Calculated properties

an adatom of Au on free-standing monolayer 2H-MoS2 was studied in rev-vdW-DF2 (remark: such values missed their lab check), where its (1+/0) CTL above the VBM equals 0.35 eV, its (1+/0) CTL below the CBM equals 1.38 eV, its absolute (+1/0) transition level (vacuum level = 0) equals -5.81 eV, its (0/1-) CTL above the VBM equals 1.61 eV, its (0/1-) CTL below the CBM equals 0.12 eV and its absolute (0/-1) transition level (vacuum level = 0) equals -4.55 eV.
dissociative electron ionisation of an isolated AlBr2 molecule giving neutral AlBr, Br⁺ and 2 outgoing electrons was studied in PBE0-D3(BJ)//ωB97X-D3(BJ) (remark: not checked against measurements), where its reaction threshold energy from thermochemistry at 0 K equals 14.25 eV.
Within PBEsol ΔSCF on r2SCAN+rVV10 geometries, a surface Si atom (bonded to 4 O, and to O of the adsorbate; 1.0 Å below the adsorbate-free surface's top heavy atom; one of 2 alike) beside intact adsorbed Si(nPr)(OMe)3 on dehydrated amorphous SiO2 surface exposing strained silicon atoms and bearing 1.4 free OH groups per square nanometer (at a coverage of 0.69/nm²) (remark: its lab check passed, but had no case like this; one small patch, and a learned potential made the glass; the surface is metastable, as it has a lower form) is found to have a Si 2p3/2 binding energy (referenced to the vacuum level of the adsorbate-free surface, calibrated to one measured line) of 109.14 eV and a Si 2p3/2 binding energy shift relative to the substrate peak of 0.57 eV.
the aqueous cleavage of the Ge-O bond of GeCl3-OGeH3 (a cluster model of GeO2) by OH⁻ (3 further explicit waters, etchant at 1 mol/L, associative path) was studied in ωB97M-V/C-PCM//B3LYP-D4 (remark: this method missed its lab check; the change with temperature is unreliable), where its per-bond log10 TST rate (rate in s⁻¹) for 1 M etchant at T = 80 °C equals 4.7.
Within r2SCAN+rVV10, AlCl3 adsorbed on Cu(100), with half a layer of Cl in fourfold hollows (c(2×2)) (molecular adsorption, coverage 0.99 nm⁻²) (remark: not checked against measurements; counts from the monomer, though the vapour can be largely dimers) is found to have an energy of adsorption, negative when adsorption is favorable of -0.70 eV.
Within HSE06-D3(BJ)//r2SCAN+rVV10, the reaction SiH2Cl2(g) → SiH2Cl* + Cl* (dissociative adsorption) at two neighbouring atoms of a step's edge (bare Si and bare Si) on 2×1-reconstructed Si(001) with unrebonded SB steps, otherwise H-terminated (4.73 nm² simulation cell) (remark: not checked against measurements) is found to have a ΔE_ads before reaction (negative if bound) of -0.53 eV and a product energy referenced to the separated reactants of -2.54 eV.
Silicon-site tantalum in alpha-silicon nitride (Wyckoff position 6c, coordinated by 4 N at an average distance of 1.74 Å) was studied in r2SCAN with HSE06 band edges (remark: spin-orbit coupling matters here, and is left out; less sure for a partly filled d or f shell; an unsure finite-size correction; the host's gap may be too narrow; this method missed its lab check), where its (1-/3-) CTL above the VBM equals 5.40 eV and its (1-/3-) CTL below the CBM equals 0.73 eV.
Within transition-state theory on optB88-vdW//r2SCAN+rVV10 (no better than guessing on published processes), the initial uptake of tetrakis(dimethylamido)hafnium after the inhibitor C6H6 (100 Pa; a layer with a one-molecule gap in each cell wherever it stays) on clean Ru(0001) surface versus an a-HfO2 surface with 6.7 OH groups per nm² (precursor supplied at 10 Pa) (remark: r2SCAN+rVV10 missed its lab check on sticking probabilities; first steps on ideal surfaces, not a film's selectivity; one patch of a glass that a learned potential made; the limits are for a further step that takes 1 s or no time; this approach missed its lab check on selectivity; uptake on Ru(0001) is rough) is found to have a log10 uptake-rate ratio, Ru(0001) over HfO2, at 150 °C (lower bound) of -6.2 and an upper limit of log10 of the uptake rate on Ru(0001) over that on HfO2 at 150 °C of -3.7.
an interstitial O2 molecule in amorphous InGaZnO4 (cooled at 270 K/ps) (at a site beside a void where it rests at charge 0 as a triplet O2 molecule, with O bonded to no metal, and O bonded to no metal, Fermi level at the conduction band minimum, against O2 gas) was studied in HSE06 (relaxed in HSE06) (remark: a learned potential made the glass; not checked against measurements, and a related check on crystals missed; without dispersion; one site in one model), where its formation energy of the defect in the 0 charge state equals 0.86 eV.
Within ωB97M(2)//PBE0-D3(BJ), the gas-phase reaction YCl → Y + Cl (remark: not checked against measurements) is found to have an enthalpy of bond dissociation at 298 K of 512.3 kJ/mol.
Within r2SCAN+rVV10 with PBEsol's Born charges and ε∞, perovskite CaTiO3 with 1 Ti replaced by Ta and 1 O by N in a supercell of 8 formula units (minimum-energy configuration among those sampled, fully optimized, P1 symmetry, a ≤ b ≤ c in pseudocubic notation, monodomain, clamped-cell response at 0 K) (remark: this method missed its lab check; functionals disagree on how polar it is; the cell is polar, so this may be a frozen ferroelectric's response; r2SCAN+rVV10 overestimates undoped CaTiO3's permittivity) is found to have a Tr(ε_static)/3 of 208, a static relative permittivity along the a axis of 165, a static κ along the b axis of 249 and an ε_c(0) of 211.
the reaction Ru(CO)3* → Ru(CO)2* + CO* on Ru(0001) was studied in harmonic transition-state theory on optB88-vdW//rev-vdW-DF2 (remark: the same calculation in rev-vdW-DF2 missed its lab check on barriers; only an estimate, as no saddle converged), where its log10 of the forward rate constant in s⁻¹ at 200 °C equals 10.8, its log10 of the forward rate constant in s⁻¹ at 300 °C equals 11.2, its log10 of the forward rate constant in s⁻¹ at 400 °C equals 11.5 and its log10 of the backward rate constant in site⁻¹ s⁻¹ at 300 °C and unit coverages equals 10.2.